DFT results

Si(110), with one H on each top Si atom, reaction Si-H* + MoO2Cl2 → Si-MoO2Cl* + HCl (ligand exchange on a hydrogen-ended surface), 1.25 nm² cell by transition-state theory on HSE06-D3(BJ)//r²SCAN+rVV10 (remark: not checked against measurements) → common logarithm of the barrier-crossing frequency per free site, in s⁻¹, from the gas at 1 Torr and 100 °C -15.3, common logarithm of the barrier-crossing frequency per free site, in s⁻¹, from the gas at 1 Torr and 200 °C -11.9, common logarithm of the barrier-crossing frequency per free site, in s⁻¹, from the gas at 1 Torr and 300 °C -9.6, common logarithm of the barrier-crossing frequency per free site, in s⁻¹, from the gas at 1 Torr and 400 °C -7.9, log₁₀ of the first-order rate constant for reaction from the adsorbed state, in s⁻¹, at 100 °C -9.6, log₁₀ of the first-order rate constant for reaction from the adsorbed state, in s⁻¹, at 200 °C -4.9
Ge(110) with H termination away from the reaction site, reaction Si2H6(g) → SiH3* + SiH3* (dissociative adsorption) at two bonded surface atoms (bare Ge and bare Ge), 1.36 nm² cell by transition-state theory on HSE06-D3(BJ)//r²SCAN+rVV10 (remark: r2SCAN+rVV10 missed its lab check on barriers) → common logarithm of the barrier-crossing frequency per free site, in s⁻¹, from the gas at 1 Torr and 300 °C -0.8, common logarithm of the barrier-crossing frequency per free site, in s⁻¹, from the gas at 1 Torr and 400 °C -0.4, common logarithm of the barrier-crossing frequency per free site, in s⁻¹, from the gas at 1 Torr and 500 °C -0.2, log₁₀ of the first-order rate constant for reaction from the adsorbed state, in s⁻¹, at 300 °C 4.9, log₁₀ of the first-order rate constant for reaction from the adsorbed state, in s⁻¹, at 400 °C 5.9, log₁₀ of the first-order rate constant for reaction from the adsorbed state, in s⁻¹, at 500 °C 6.6
Si₀.₅Ge₀.₅(100) (2×1) reconstruction with one H on each atom of the dimers, etch step (*Ge)2SiF2 + HF(g) → (*Ge)SiF3 + *GeH (HF breaking the Si-Ge back bond; once the site has reacted with 1 HF), at a site where one Si atom starts bonded to F at 1.60, F at 1.60, Ge at 2.37, Ge at 2.37 Å, 1.22 nm² cell by transition-state theory on ωB97M-V//r²SCAN+rVV10 with a CCSD(T) cluster correction (remark: r2SCAN+rVV10 missed its lab check on barriers; a lower path may exist; one random arrangement of the alloy) → log10 of the gas-surface reaction rate per open site in s⁻¹ at 1 Torr and 25 °C, gas phase as the initial state -21.3, log10 of the gas-surface reaction rate per open site in s⁻¹ at 1 Torr and 250 °C, gas phase as the initial state -10.9, log10 of the gas-surface reaction rate per open site in s⁻¹ at 1 Torr and 600 °C, gas phase as the initial state -5.2, log10 of the first-order rate constant in s⁻¹ for reaction of the adsorbed reactant at 25 °C -15.6, log10 of the first-order rate constant in s⁻¹ for reaction of the adsorbed reactant at 250 °C -3.7
amorphous SiO₂ with a surface OH concentration of 4.1 × 10¹⁴ cm⁻², etch step (*O)3SiF + MeOH(g) → (*O)2SiF(OCH3) + *OH (MeOH breaking the Si-O back bond), at the Si that starts bonded to F at 1.58, O at 1.60, O at 1.61 and O at 1.63 Å, whose 1.63 Å bond breaks, 1.45 nm² cell by transition-state theory on HSE06-D3(BJ)//r²SCAN+rVV10 (remark: r2SCAN+rVV10 missed its lab check on barriers; one patch of a glass that a learned potential made; one site of one small amorphous model; the reference surface relaxed to a lower form; the surface is metastable, as it has a lower form) → log10 of the elementary-step rate per free surface site in s⁻¹ from the gas at p = 1 Torr and T = 25 °C -12.9, log10 of the elementary-step rate per free surface site in s⁻¹ from the gas at p = 1 Torr and T = 250 °C -6.9, log10 of the elementary-step rate per free surface site in s⁻¹ from the gas at p = 1 Torr and T = 600 °C -3.5, base-10 logarithm of the first-order rate constant in s⁻¹ for reaction of the adsorbed reactant at 25 °C -10.9, base-10 logarithm of the first-order rate constant in s⁻¹ for reaction of the adsorbed reactant at 250 °C -0.9, base-10 logarithm of the first-order rate constant in s⁻¹ for reaction of the adsorbed reactant at 600 °C 4.4
β-phase Si₃N₄ (0001) surface functionalized with NH₂ at 6.0 groups/nm² and NH at 6.0 groups/nm², etch step (*N)2(*NH)SiF + H2O(g) → (*N)2SiF(OH)···*NH2 (H2O adding across the Si-N back bond (to *NH); biaxially strained by +4%), 1.62 nm² cell by transition-state theory on HSE06-D3(BJ)//r²SCAN+rVV10 with a ωB97M-V cluster correction (remark: r2SCAN+rVV10 missed its lab check on barriers) → log10 of the elementary-step rate per free surface site in s⁻¹ from the gas at p = 1 Torr and T = 25 °C -18.6, log10 of the elementary-step rate per free surface site in s⁻¹ from the gas at p = 1 Torr and T = 250 °C -10.0, log10 of the elementary-step rate per free surface site in s⁻¹ from the gas at p = 1 Torr and T = 600 °C -5.3, base-10 logarithm of the first-order rate constant in s⁻¹ for reaction of the adsorbed reactant at 25 °C -15.3, base-10 logarithm of the first-order rate constant in s⁻¹ for reaction of the adsorbed reactant at 250 °C -4.3, base-10 logarithm of the first-order rate constant in s⁻¹ for reaction of the adsorbed reactant at 600 °C 1.6
4H-polytype SiC(000-1) otherwise covered by H, reaction H2(g) + Cl* → H* + HCl(g) (exchange with a surface group; the two bonds swap partners) at a surface C atom, a neighbouring C bears H, 0.98 nm² cell by transition-state theory on HSE06-D3(BJ)//r²SCAN+rVV10 (remark: not checked against measurements) → common logarithm of the barrier-crossing frequency per free site, in s⁻¹, from the gas at 1 Torr and 1100 °C -4.8, common logarithm of the barrier-crossing frequency per free site, in s⁻¹, from the gas at 1 Torr and 1350 °C -3.1, common logarithm of the barrier-crossing frequency per free site, in s⁻¹, from the gas at 1 Torr and 1600 °C -1.9
amorphous HfOF₂ model, ligand transfer F* + SiCl4 → Cl* + SiFCl3, which hands Cl to a top Hf atom (originally bonded to 6 F), 1.39 nm² cell by transition-state theory on ωB97M-V//r²SCAN+rVV10 (remark: r2SCAN+rVV10 missed its lab check on barriers; a higher saddle may lie on the way; one site of one small amorphous model) → log10 of the gas-surface reaction rate per open site in s⁻¹ at 1 Torr and 150 °C, gas phase as the initial state -4.4, log10 of the gas-surface reaction rate per open site in s⁻¹ at 1 Torr and 250 °C, gas phase as the initial state -3.4, log10 of the gas-surface reaction rate per open site in s⁻¹ at 1 Torr and 350 °C, gas phase as the initial state -2.7, log10 of the first-order rate constant in s⁻¹ for reaction of the adsorbed reactant at 150 °C -0.7, log10 of the first-order rate constant in s⁻¹ for reaction of the adsorbed reactant at 250 °C 1.7, log10 of the first-order rate constant in s⁻¹ for reaction of the adsorbed reactant at 350 °C 3.4
α-Al₂O₃(0001), hydroxylated, 15.3 bridging OH groups/nm², reaction O-H* + B2H6 → O-B2H5* + H2 (first ligand exchange), 1.37 nm² cell by transition-state theory on r²SCAN+rVV10 (remark: this method missed its lab check on barriers; a lower path may exist; other bonds change too) → common logarithm of the barrier-crossing frequency per free site, in s⁻¹, from the gas at 1 Torr and 100 °C -16.1, common logarithm of the barrier-crossing frequency per free site, in s⁻¹, from the gas at 1 Torr and 200 °C -12.3, common logarithm of the barrier-crossing frequency per free site, in s⁻¹, from the gas at 1 Torr and 300 °C -9.8, common logarithm of the barrier-crossing frequency per free site, in s⁻¹, from the gas at 1 Torr and 400 °C -8.0